Crystal; Case; Method; Remark; E − E(N on surface) [eV]
Mo(111) with subsurface interstitial N; the most weakly bound atom of an adsorbed layer of 5.8 N atoms/nm² (3 per cell), with the others left on the surface, most stable site up to 2.15 Å deep; BEEF-vdW on rescaled rev-vdW-DF2 geometries; the same calculation in rev-vdW-DF2 missed its lab check on pure metals; 1.34
subsurface nitrogen occupying an interstitial position in Al-terminated theta-CuAl2(001); the most weakly bound atom of an adsorbed layer of 5.5 N atoms/nm² (4 per cell), with the others left on the surface, most stable site 2.15 to 5 Å deep; RPBE on rescaled rev-vdW-DF2 geometries; the same calculation in rev-vdW-DF2 missed its lab check on pure metals; 0.70
subsurface interstitial N under the Si-terminated MnP-type RhSi(011) surface; axes b < a < c, the most weakly bound atom of an adsorbed layer of 5.1 N atoms/nm² (4 per cell), with the others left on the surface, most stable site 2.15 to 4.3 Å deep; rev-vdW-DF2; "this method missed its lab check on pure metals; reference state: metastable, as a structure with another adatom moved lies lower"; 0.87
N in a subsurface interstitial site below the Si-terminated (10-11) face of MoSi2 in its hexagonal form; the most weakly bound atom of an adsorbed layer of 5.6 N atoms/nm² (4 per cell), with the others left on the surface, most stable site up to 2.15 Å deep; RPBE on rescaled rev-vdW-DF2 geometries; "the same calculation in rev-vdW-DF2 missed its lab check on pure metals; the layer reconstructs the surface, and other reconstructions may be lower; metastable, as a structure with another adatom moved lies lower; reference state: metastable, as a structure with another adatom moved lies lower"; 0.64
interstitial N atom beneath the TaSi2(10-12) surface with Si termination; the most weakly bound atom of an adsorbed layer of 4.9 N atoms/nm² (5 per cell), with the others left on the surface, most stable site up to 2.15 Å deep; r2SCAN+rVV10 on rescaled rev-vdW-DF2 geometries; the same calculation in rev-vdW-DF2 missed its lab check on pure metals; 0.50
subsurface interstitial N under the Si-terminated C49-TiSi2(021) surface; axes a < c < b, the most weakly bound atom of an adsorbed layer of 4.9 N atoms/nm² (4 per cell), with the others left on the surface, most stable site 2.37 to 4.73 Å deep; rev-vdW-DF2; "this method missed its lab check on pure metals; the real surface would probably be partly covered by its own adatoms"; 1.89
interstitial N atom beneath the NiAl(100) surface with Al termination; the most weakly bound atom of an adsorbed layer of 4.5 N atoms/nm² (3 per cell), with the others left on the surface, most stable site 2.15 to 4.3 Å deep; rev-vdW-DF2; this method missed its lab check on pure metals; 2.34
interstitial N in the subsurface of Co/Si-terminated CoSi(100); the most weakly bound atom of an adsorbed layer of 5.1 N atoms/nm² (4 per cell), with the others left on the surface, most stable site 2.15 to 4.3 Å deep; BEEF-vdW on rescaled rev-vdW-DF2 geometries; "the same calculation in rev-vdW-DF2 missed its lab check on pure metals; reference state: metastable, as a structure with two adatoms bonded lies lower"; 2.17
interstitial N atom beneath the ScSi(010) surface with Sc termination; axes c < a < b, the most weakly bound atom of an adsorbed layer of 5.2 N atoms/nm² (3 per cell), with the others left on the surface, most stable site up to 2.15 Å deep; BEEF-vdW on rescaled rev-vdW-DF2 geometries; the same calculation in rev-vdW-DF2 missed its lab check on pure metals; 0.60